Compound  Case  Theory  Remark  BE(O 1s) relative to E_vac of the surface prior to adsorption (single-line experimental calibration) [eV]  O 1s binding energy shift relative to the substrate peak [eV]
OH-terminated α-cristobalite SiO2(101) bearing 4.9 single Si–OH groups per square nanometer  surface O atom (bonded to Si, and to Hf of the adsorbate; 0.3 Å below the adsorbate-free surface's top heavy atom) beside the adsorbed product of the step O-Hf(C5H5)(NMe2)2* + H2S → O-Hf(C5H5)(NMe2)(SH)* + HNMe2 (earlier: HfCp(NMe2)3 binds at O-H and loses NMe2 as HNMe2), coverage 0.61 per nm²  PBEsol ΔSCF on r2SCAN+rVV10 geometries  its lab check passed, but had no case like this; the product may have lower forms  536.74  -1.21